scalar-relativistic r2SCAN predicts that an isolated pair of neutral Kr and Cs atoms (lowest electronic state found) has an energy of the HOMO with the atoms 1.3 Å apart of -2.66 eV, an energy of the HOMO with the atoms 1.4 Å apart of -2.73 eV, an energy of the HOMO with the atoms 1.5 Å apart of -2.23 eV, an energy of the HOMO with the atoms 1.6 Å apart of -2.54 eV, an energy of the HOMO with the atoms 1.8 Å apart of -2.44 eV and an energy of the HOMO with the atoms 2 Å apart of -2.29 eV.

RPBE on rescaled r2SCAN geometries predicts that interstitial H in Hf (P63/mmc) (another low site, H next to 6 Hf, 2.23 Å from the nearest ideal Hf site) (remark: not checked against measurements) has an energy relative to the most stable r2SCAN site (H with 4 Hf neighbors) excluding zero-point energy of 0.12 eV.

PBEsol (partly with r2SCAN force constants) + T-matrix and Boltzmann transport predicts that Zn on In's site in bixbyite In2O3 (Ia-3) (C2-symmetric In site, charge -1, no free-carrier scattering, 1e20 defects/cm³) (remark: the same calculation in r2SCAN missed its lab check on dopants that give free carriers; the defect's scattering is probably a little low) has a relative lowering of the 300 K lattice thermal conductivity of 3.8 % and an increase in thermal resistivity at 300 K of 3.1 m K/kW.

r2SCAN+rVV10 predicts that CF2 adsorbed on bare monoclinic HfO2(-111) (coverage 0.76 per nm², intact) (remark: not checked against measurements; at best metastable, as a reacted form is lower in r2SCAN+rVV10) has a binding energy to the surface (negative if bound) of -1.99 eV.

ωB97M-V//ωB97X-D3(BJ) gives the gas-phase dissociation In(O)Me⁻ → InO + CH3⁻ (remark: not checked against measurements) a dissociation energy at 0 K of 2.89 eV.

DFT-PBEsol gives Au/AlN(10-10) (single adatom, bare surface) (non-reacted adsorption configuration) (remark: the same calculation in r2SCAN+rVV10 missed its lab check) an E_bind vs. free atom (> 0 if bound) of 2.30 eV.

LAK on r2SCAN+rVV10 geometries predicts that WSe2 (2H polytype, P63/mmc) containing 3.2×10²⁰ As atoms per cm³ on 1% of its Se lattice sites (non-SOC calculation, bulk layered phase, ordered array of charge-neutral dopants, undoped lattice constants from r2SCAN+rVV10) (remark: not checked against measurements; the sampled k-points may miss some valleys) has a VBM position above EF of 0.185 eV and a conduction band minimum relative to the Fermi level of 1.354 eV.

HSE06+rVV10 on r2SCAN+rVV10 geometries gives Cu adatom on free-standing single-layer 1H-MoS2 under 6% biaxial tensile strain, with one S vacancy in the top face and one in the bottom face as close as possible (remark: the same calculation in r2SCAN+rVV10 missed its lab check) an E_bind at the most favourable binding site, free-atom reference, positive when bound of 3.93 eV, an energy at the penetration transition state, referenced to the free atom of -3.97 eV, an energy change from an adatom on the pristine sheet to the most stable site of -1.56 eV and an energy at the top of the pass-through path measured from the adatom state on the pristine monolayer of -1.60 eV.

HSE06 on r2SCAN+rVV10 geometries predicts that the 6-cation-layer unsupported (112) slab of anatase TiO2 (space group I41/amd) (with 1 adsorbed NH3 per face in a 29 Å² surface unit cell) (remark: not checked against measurements; these methods wrongly put other TiO2 phases below rutile) has a 0 K formation energy E_f relative to bulk rutile (P42/mnm) and NH3(g) of -16.0 meV per cation and a bulk energy difference ΔE (parent crystal minus P42/mnm rutile) of -91.7 meV per cation.

optB88-vdW//rev-vdW-DF2 predicts that Ni(dmap)2 adsorbed on Ni-terminated δ-Ni2Si(100) (axes b < a < c) (dmap: 1-dimethylamino-2-propoxide) (remark: the same calculation in rev-vdW-DF2 missed its lab check) has a ΔE_ads (negative for stable adsorption) of -2.81 eV and a formation energy w.r.t. Ni(s) + CH4(g) + H2O(g) + NH3(g) + H2(g) of 6.75 eV.

RPBE//rev-vdW-DF2 predicts that the reaction [CH3][N]1[Si]2[N]([CH3])[C]12[CH3]* → cyclo[C(CH3)(NCH3)N(CH3)Si]* on Ru(10-11) (remark: not checked against measurements; a bond is so stretched that an adsorbate may be little more than its pieces; a pose with a barely broken bond is lower) has a reaction energy with each species adsorbed separately of -0.47 eV.

r2SCAN+rVV10 gives an Cu monomer on Cu(111) a d_min(adatom–Cu) at the lowest-energy adsorption site of 2.35 angstrom, a perpendicular height over the clean surface's highest atom, in the most favorable site of 1.81 angstrom, a Bader charge at the preferred adsorption site of 0.04 e, an absolute Hirshfeld spin moment of the adatom at its most stable site of 0.00 Bohr magnetons and an energy of the hcp hollow relative to the fcc hollow of 0.014 eV.